Computed values

Calculations on NiAlTeO6 (Pc) with r2SCAN+U, with HSE06's ε∞ yield a largest longitudinal piezoelectric voltage coefficient of 24.9 mV m/N, a largest coupling of a longitudinal thickness vibration of 0.3 %, a largest coupling of a shear thickness vibration of 1.5 % and a largest harvesting figure e31,f²/ε of 3.0 GPa.

With r2SCAN, with PBEsol+U's ε∞, we obtain for Li2MnSnSe4 (Pc) a largest longitudinal piezoelectric voltage coefficient of 75.5 mV m/N, a largest coupling of a longitudinal thickness vibration of 0.9 %, a largest coupling of a shear thickness vibration of 1.7 % and a largest harvesting figure e31,f²/ε of 0.5 GPa.